First-principles data

Formula, Space group, Case, Functional, Remark, Result
rhombohedral BaPb3, R-3m, "(0001) slab, thickness t = 5.7 Å", DFT (LDA), -, density of states within about 0.2 eV of the Fermi energy 0.452 states/eV per atom
Cu2SeBr, R3m, "(11-20) surface, 3.9 Å film", DFT (PBEsol), -, mean nearest-neighbor separation 2.286 angstrom; slab thickness d between the centres of the outermost atoms 2.306 angstrom; shortest nearest-neighbor distance 2.259 angstrom
monoclinic In5GaTe2Se4, Cm, -, HSE06@PBE, -, calculated E_g (direct) 0.552 eV
ordered FeS0.5Se0.5, -, two-dimensional (2D) nanosheet, DFT (PBE), doubtful, calculated energy band gap 0.00 eV
cubic ordered GaAs0.75P0.25, P-43m, -, PBE+D3, -, "Hill shear modulus 44.68 GPa; E_Hill 111.3 GPa; energy of mixing ΔE_mix (reference states: GaAs and GaP, both in space group F-43m) 5.644 meV/atom; Poisson's ratio (Voigt–Reuss–Hill average) 0.246; calculated Vickers hardness (empirical relation) 6.747 GPa; polycrystalline P-wave velocity 5.228 km s⁻¹"
ZnCdC2O6, R-3, "neutral C vacancy, 40-atom cell, from the pure elements", DFT (PBEsol), doubtful: the cell isn't fully relaxed, formation enthalpy 9.88 eV
monoclinic HfSnSe4, C2/m, -, PBE+D3(BJ), -, unit-cell edge length a 13.64 angstrom; lattice parameter b 3.756 angstrom; lattice parameter c 6.673 angstrom; density ρ 6.753 g/cm3; mean nearest-neighbor separation 2.688 angstrom; cell angle beta (conventional cell) 118.2 degrees
rhombohedral TlBiSeTe, R3m, "(11-20) slab, thickness t = 4.4 Å", DFT (PBEsol), -, γ_surf 0.28 J m-2